Calculated properties

Compound & Space group & Method & Result & experiment \\
\hline
GaLaSi & #109 & r²SCAN+rVV10 & calculated density 5.90 g/cm^3; energy relative to competing phases -16 meV atom⁻¹; E_coh per atom 4.85 eV atom⁻¹; density of states at the Fermi energy 0.25 per eV per atom & - \\
Nb2BaO4 & #57 & r2SCAN & calculated density 6.42 g/cm^3; energy relative to competing phases 44 meV atom⁻¹; E_coh per atom 6.60 eV atom⁻¹ & - \\
CdAc2As4 & #4 & r2SCAN & calculated density 7.35 g/cm^3; E_coh per atom 3.85 eV atom⁻¹; density of states at the Fermi energy 0.065 per eV per atom & - \\
MgTe2 (magnesium ditelluride) & #58 & r²SCAN+rVV10 & calculated density 5.15 g/cm^3; energy relative to competing phases 45 meV atom⁻¹; E_coh per atom 2.93 eV atom⁻¹ & - \\
Al2PtIr5Sc6CsTe2 & #115 & r2SCAN & calculated density 8.60 g/cm^3; energy relative to competing phases 49 meV atom⁻¹; E_coh per atom 5.75 eV atom⁻¹; density of states at the Fermi energy 0.14 per eV per atom & - \\
WScC2 & #62 & r2SCAN & calculated density 8.97 g/cm^3; energy relative to competing phases 49 meV atom⁻¹; E_coh per atom 7.23 eV atom⁻¹; density of states at the Fermi energy 0.30 per eV per atom & - \\
In16HgGe7S32 & #12 & r²SCANh & calculated density 4.66 g/cm^3 & - \\
MgSO4 & I-4 & r2SCAN & calculated density 1.95 g/cm^3; energy relative to competing phases 63 meV atom⁻¹; E_coh per atom 4.73 eV atom⁻¹ & MgSO4 (orthorhombic): density = 2.93 g/cm³; MgSO4 (phase not stated): cohesive energy = 2708.1 kJ/mol (298 K) \\